First-principles data

* Si(110) surface with each topmost Si atom bonded to one H atom, etch step (*Si)(*SiH)SiF2 + HF(g) + NH3(g) → (*Si)SiF3 + *SiH2 + NH3(g) (HF breaking the Si-Si chain bond, with NH3 as the proton's relay; once the site has reacted with 1 HF), 1.25 nm² cell: transition-state theory on rev-vdW-DF2//r2SCAN+rVV10 (remark: r2SCAN+rVV10 missed its lab check on barriers) log10 of the rate constant of crossing the barrier in s⁻¹ (from an intermediate, 25 °C) 1.2, log10 of the rate constant of crossing the barrier in s⁻¹ (from an intermediate, 250 °C) 6.4, log10 of the rate constant of crossing the barrier in s⁻¹ (from an intermediate, 600 °C) 9.3
* silanol-terminated SiO2(101) in the α-cristobalite structure, αOH = 4.9 OH/nm² (single silanols only), reaction O-SiH3* + N2H4 → O-SiH2(NHNH2)* + H2 (co-reactant's ligand exchange; following O-H* + SiH3(NiPr2) → O-SiH3* + HNiPr2; the grafted Si is bonded to one O of the surface), 1.63 nm² cell: transition-state theory on rev-vdW-DF2//r2SCAN+rVV10 (remark: r2SCAN+rVV10 missed its lab check on barriers; a higher saddle may lie on the way) log10 of the surface reaction rate constant in s⁻¹, starting from the adsorbed state, at 300 °C 0.7, log10 of the surface reaction rate constant in s⁻¹, starting from the adsorbed state, at 400 °C 2.3